BaSn3Pd (I4mm) was studied in optB88-vdW, where its electronic density of states near the Fermi level (within about 0.2 eV) equals 0.371 states/eV per atom.
Within DFT (PBEsol), In₂P₂S₂Te₅Se (P1) (+0.5% uniaxial strain parallel to [010]) (remark: doubtful) is found to have an average ε∞ of 12.26 and a n∞ (orientational average) of 3.501.